crystal	system	method	remark	result
HfO2 with an interfacial layer of SiO2 on Si0.75Ge0.25(001) strained to match silicon	Si atom (bonded to 1 H at 1.49 Å, 2 Si at 2.35 to 2.36 Å and 1 Ge at 2.40 Å; bonded to the added H; 1.5 Å into the Si0.75Ge0.25 from the Si0.75Ge0.25/SiO2 interface at the channel's upper face) at a Si vacancy with added H (charge 0; spin moment 1 μB; 2.7 Å into the Si0.75Ge0.25 from the Si0.75Ge0.25/SiO2 interface at the channel's upper face) in a stack	r2SCAN ΔSCF on HSE06 geometries	atoms' shifts narrowly missed their lab check; one small model of the interface; the alloy is an ordered stand-in; the mean of any spin-split line; the frozen core made Si's shifts 12% too large in test molecules	Si 2p binding energy shift with respect to the same atom without the defect -0.05 eV
amorphous oxide of In and Ga in the atomic ratio 2:1	Ga atom (bonded to 4 O; 3.78 Å from the defect) at an O vacancy with one H 2.6 Å away (charge -1; as H on metal; the missing O was bonded to 3 In and 1 Ga; the metals nearest to the vacant site are In at 1.7 Å, Ga at 2.2 Å, In at 2.2 Å, Ga at 2.5 Å and Ga at 3.5 Å)	r²SCAN	such values missed their lab check; a learned potential made the glass; metals trap two of the electrons, and in HSE06 such forms are almost never as stable as charge +1	⁷¹Ga quadrupolar coupling constant C_Q 17.5 MHz; asymmetry parameter of the nuclear quadrupole interaction 0.55